Simulation summary

With rev-vdW-DF2, we obtain for AlCuTe2 [R3m, #160] (+4.5% [1-100] uniaxial strain) (remark: without LO-TO splitting) an ω_max(Γ) of 339 cm⁻¹. With GGA-PBEsol, we obtain for AlScN2 [I41/amd, #141] (at a pressure of 12 GPa) (remark: without LO-TO splitting) an ω_max(Γ) of 670 cm⁻¹. Calculations on Cs3KAu2AsP [Pm] with r2SCAN meta-GGA (remark: doubtful) yield a static k value of 13.2. Calculations on SnPtZr [F-43m, #216] with MS2 yield a calculated Eg (direct) of 1.699 eV.